First-principles data

crystal	symmetry	method	ρ_calc [g/cc]	observed
α-manganese molybdate	C2/m	r²SCAN+U	4.14	density = 4.02 g/cm³ (α)